Task: estimate the PBEsol+U result for O_Cl (site 4 of 4) in lithium copper chloride Li3CuCl4 (space group R3m) (1-in-16 replacement).
Answer: net spin moment of the cell 1.001 μB and largest spin moment on one atom 0.294 μB

Q: What does WC give for Vac_P^{×} in BaMgPF (space group P4/nmm) (64-atom host supercell) (remark: doubtful)?
A: The net spin moment of the cell is 0.500 μB and the largest spin moment on one atom is 0.010 μB.